Calculated properties

[binary-encounter-Bethe (BEB) theory on Hartree-Fock orbitals with an ωB97M-V threshold] gaseous BMe2(OAc), name: (acetato)dimethylborane (remark: this method missed its lab check): peak total electron-impact ionization cross section = 14.0 Å²
[binary-encounter-Bethe (BEB) theory on G0W0 levels//ωB97X-D3(BJ)] gaseous AlCl(AsH3), name: (arsine)chloroaluminium (remark: this method missed its lab check): peak total electron-impact ionization cross section = 13.0 Å²
[binary-encounter-Bethe (BEB) theory on G0W0 levels//ωB97X-D3(BJ)] gaseous BCl2, name: boron dichloride (remark: this method missed its lab check): peak total electron-impact ionization cross section = 8.48 Å²
[binary-encounter-Bethe (BEB) theory on Hartree-Fock orbitals with an ωB97M-V threshold] gaseous Ni(vtms)(CO)3, name: tricarbonyl(vinyltrimethylsilane)nickel (remark: not checked against measurements; its ionization threshold is unsure): peak total electron-impact ionization cross section = 25.6 Å², electron energy at the peak of the ionization cross section = 91 eV
[binary-encounter-Bethe (BEB) theory on G0W0 levels//ωB97X-D3(BJ)] gaseous SiMe2Cl2, name: dichlorodimethylsilane (remark: this method missed its lab check): peak total electron-impact ionization cross section = 16.0 Å²
[binary-encounter-Bethe (BEB) theory on Hartree-Fock orbitals with an ωB97M-V threshold] gaseous BH(NMe2), name: (dimethylamido)hydridoboron (remark: this method missed its lab check): peak total electron-impact ionization cross section = 9.90 Å²
[binary-encounter-Bethe (BEB) theory on Hartree-Fock orbitals with an ωB97M-V threshold] gaseous In(NMe2)3, name: tris(dimethylamido)indium (remark: this method missed its lab check): peak total electron-impact ionization cross section = 27.8 Å²
[binary-encounter-Bethe (BEB) theory on G0W0 levels//ωB97X-D3(BJ)] gaseous Mo(NH2)3, name: triamidomolybdenum (remark: not checked against measurements): peak total electron-impact ionization cross section = 15.5 Å², electron energy at the peak of the ionization cross section = 72 eV
[binary-encounter-Bethe (BEB) theory on G0W0 levels//ωB97X-D3(BJ)] gaseous WOBr, name: bromooxotungsten (remark: not checked against measurements): peak total electron-impact ionization cross section = 11.0 Å², electron energy at the peak of the ionization cross section = 69 eV
[binary-encounter-Bethe (BEB) theory on G0W0 levels//ωB97X-D3(BJ)] gaseous Nb(SH)3, name: tris(sulfanyl)niobium (remark: not checked against measurements): peak total electron-impact ionization cross section = 18.9 Å², electron energy at the peak of the ionization cross section = 60 eV
[binary-encounter-Bethe (BEB) theory on G0W0 levels//ωB97X-D3(BJ)] gaseous BMe2(OPh), name: dimethyl(phenoxy)borane (remark: this method missed its lab check): peak total electron-impact ionization cross section = 23.6 Å²
[binary-encounter-Bethe (BEB) theory on G0W0 levels//ωB97X-D3(BJ)] gaseous In(hfac), name: (hexafluoroacetylacetonato)indium (remark: this method missed its lab check): peak total electron-impact ionization cross section = 22.3 Å²